Computed values

HSE06 on r²SCAN geometries gives an H atom (neighbours Zn at 1.63 Å (which has 3 O), Zn at 1.75 Å (3 O); nearest O at 2.62 and 2.75 Å) at an O vacancy holding one H (charge 0; as H on metal; the missing O was bonded to 1 In and 3 Zn; nearest metals Zn at 2.0 Å, Zn at 2.3 Å, Zn at 2.3 Å, In at 2.4 Å and Zn at 2.7 Å) in amorphous In-Zn mixed oxide with a molar In-to-Zn ratio of 1:2 (remark: not checked against measurements; a learned potential made the glass; it may ionize in a larger cell; this form is never the stable one in HSE06) a ¹H a_iso of 25.1 MHz, a ¹H HFCC (smallest-magnitude principal component) of 21.2 MHz, a middle eigenvalue of the ¹H hyperfine matrix (ordered by magnitude) of 21.6 MHz and a strongest principal hyperfine coupling to the hydrogen-1 nucleus of 32.4 MHz. DFT-r2SCAN gives an H atom (neighbours Zn at 1.65 Å (which has 3 O), Ga at 1.73 Å (3 O); nearest O at 2.48 and 2.84 Å) at an O vacancy holding one H (charge 0; as H on metal; the missing O was bonded to 2 Ga and 1 Zn; nearest metals Ga at 1.7 Å, Ga at 1.8 Å, Zn at 2.0 Å, Zn at 3.8 Å and In at 3.8 Å) in amorphous InGaZnO4 (remark: not checked against measurements; a learned potential made the glass; it may ionize in a larger cell; this form is never the stable one in HSE06) a ¹H a_iso of 245 MHz, a ¹H HFCC (smallest-magnitude principal component) of 241 MHz, a middle eigenvalue of the ¹H hyperfine matrix (ordered by magnitude) of 243 MHz and a strongest principal hyperfine coupling to the hydrogen-1 nucleus of 249 MHz. DFT-r2SCAN predicts that an H atom (neighbours Ga at 1.56 Å (which has 3 O), Zn at 1.98 Å (4 O); nearest O at 2.17 and 2.59 Å) at an O vacancy holding one H (charge 0; as H on metal; the missing O was bonded to 1 In, 2 Ga and 1 Zn; nearest metals Zn at 1.7 Å, Ga at 1.9 Å, Ga at 2.3 Å, In at 2.7 Å and Ga at 3.2 Å) in a-InGaZnO (In:Ga:Zn = 1:3:6) (remark: not checked against measurements; a learned potential made the glass; it may ionize in a larger cell; this form is never the stable one in HSE06) has a ¹H a_iso of 13.6 MHz, a ¹H HFCC (smallest-magnitude principal component) of 12.0 MHz, a middle eigenvalue of the ¹H hyperfine matrix (ordered by magnitude) of 13.3 MHz and a strongest principal hyperfine coupling to the hydrogen-1 nucleus of 15.6 MHz. HSE06 on r²SCAN geometries predicts that an H atom (neighbours In at 1.73 Å (which has 5 O), In at 2.03 Å (5 O), Ga at 2.16 Å (5 O); nearest O at 2.41 and 2.46 Å) at an O vacancy with one H 4.2 Å away (charge 0; as H on metal; the missing O was bonded to 2 In and 1 Ga; the metals nearest to the vacant site are Ga at 1.9 Å, Zn at 1.9 Å, Zn at 2.3 Å, In at 3.1 Å and Ga at 3.8 Å) in a-InGaZnO (In:Ga:Zn = 1:3:2) (remark: not checked against measurements; a learned potential made the glass; this form is never the stable one in HSE06) has a ¹H a_iso of 5.0 MHz, a ¹H HFCC (smallest-magnitude principal component) of 4.2 MHz, a middle eigenvalue of the ¹H hyperfine matrix (ordered by magnitude) of 4.3 MHz and a strongest principal hyperfine coupling to the hydrogen-1 nucleus of 6.7 MHz. LAK on r²SCAN geometries predicts that an H atom (neighbours Ga at 1.62 Å (which has 3 O), Zn at 1.88 Å (3 O); nearest O at 2.55 and 2.72 Å) at an O vacancy holding one H (charge 0; as H on metal; the missing O was bonded to 2 Ga and 1 Zn; nearest metals Ga at 1.7 Å, Ga at 1.9 Å, Zn at 2.0 Å, Zn at 3.1 Å and Ga at 3.3 Å) in amorphous Ga-Zn mixed oxide with a molar Ga-to-Zn ratio of 2:1 (remark: not checked against measurements; a learned potential made the glass; it may ionize in a larger cell; this form is never the stable one in HSE06) has a ¹H a_iso of 98 MHz, a ¹H HFCC (smallest-magnitude principal component) of 93.0 MHz, a middle eigenvalue of the ¹H hyperfine matrix (ordered by magnitude) of 96.0 MHz and a strongest principal hyperfine coupling to the hydrogen-1 nucleus of 104 MHz. DFT-r2SCAN predicts that an H atom (neighbours Ga at 1.67 Å (which has 3 O), Ga at 1.79 Å (3 O); nearest O at 2.68 and 2.70 Å) at an O vacancy holding one H (charge 0; as H on metal; the missing O was bonded to 2 Ga and 1 Zn; nearest metals Ga at 1.9 Å, Ga at 2.0 Å, Zn at 3.4 Å, Ga at 3.7 Å and Ga at 3.7 Å) in amorphous Ga-Zn mixed oxide with a molar Ga-to-Zn ratio of 1:1 (remark: not checked against measurements; a learned potential made the glass; this form is never the stable one in HSE06) has a ¹H a_iso of 4.4 MHz, a ¹H HFCC (smallest-magnitude principal component) of 3.1 MHz, a middle eigenvalue of the ¹H hyperfine matrix (ordered by magnitude) of 3.1 MHz and a strongest principal hyperfine coupling to the hydrogen-1 nucleus of 6.8 MHz. LAK on r²SCAN geometries predicts that an H atom (neighbours Ga at 1.71 Å (which has 4 O), Zn at 1.74 Å (3 O); nearest O at 2.61 and 2.64 Å) at an O vacancy holding one H (charge 0; as H on metal; the missing O was bonded to 2 Ga and 1 Zn; nearest metals Ga at 1.8 Å, Zn at 2.0 Å, Ga at 2.2 Å, Ga at 2.6 Å and Ga at 2.8 Å) in amorphous Ga-Zn mixed oxide with a molar Ga-to-Zn ratio of 5:1 (remark: not checked against measurements; a learned potential made the glass; it may ionize in a larger cell; this form is never the stable one in HSE06) has a ¹H a_iso of 99 MHz, a ¹H HFCC (smallest-magnitude principal component) of 94.0 MHz, a middle eigenvalue of the ¹H hyperfine matrix (ordered by magnitude) of 95.0 MHz and a strongest principal hyperfine coupling to the hydrogen-1 nucleus of 108 MHz. HSE06 on r²SCAN geometries gives an H that isn't a hydroxyl's at an O vacancy holding one H (charge 0; with one electron trapped on metals) in amorphous In-Ga-Zn oxide (In:Ga:Zn = 5:1:3) (remark: not checked against measurements; a learned potential made the glass; such forms are almost never the stable ones; most sites may ionize in a larger cell; some sites aren't minima in HSE06; some sites ionize in HSE06) a site-averaged isotropic hyperfine constant of ¹H (5 sites) of 49 MHz, a minimum isotropic ¹H HFCC across 5 sites of 10 MHz, a max. a_iso(¹H) over 5 sites of 79 MHz and a 1σ scatter of the ¹H Fermi contact coupling over 5 sites of 31 MHz. HSE06 on r²SCAN geometries predicts that an H atom (neighbours Ga at 1.90 Å (which has 4 O), Zn at 2.02 Å (4 O), In at 2.05 Å (3 O); nearest O at 2.50 and 2.64 Å) at an O vacancy holding one H (charge 0; as H on metal; the missing O was bonded to 1 In, 1 Ga and 2 Zn; nearest metals In at 1.6 Å, Zn at 2.3 Å, Zn at 2.4 Å, Ga at 2.4 Å and Ga at 3.5 Å) in a-InGaZnO (In:Ga:Zn = 1:1:2) (remark: not checked against measurements; a learned potential made the glass; this form is never the stable one in HSE06) has a ¹H a_iso of 209 MHz, a ¹H HFCC (smallest-magnitude principal component) of 202 MHz, a middle eigenvalue of the ¹H hyperfine matrix (ordered by magnitude) of 205 MHz and a strongest principal hyperfine coupling to the hydrogen-1 nucleus of 219 MHz. LAK on r²SCAN geometries predicts that an H that isn't a hydroxyl's at an O vacancy holding one H (charge 0; with one electron trapped on metals) in amorphous In-Ga mixed oxide with a molar In-to-Ga ratio of 2:1 (remark: not checked against measurements; a learned potential made the glass; such forms are almost never the stable ones; most sites may ionize in a larger cell; some sites aren't minima in HSE06; some sites have a separate and much higher structure than the next lower charge's) has a site-averaged isotropic hyperfine constant of ¹H (6 sites) of 45 MHz, a minimum isotropic ¹H HFCC across 6 sites of 24 MHz, a max. a_iso(¹H) over 6 sites of 96 MHz and a 1σ scatter of the ¹H Fermi contact coupling over 6 sites of 32 MHz.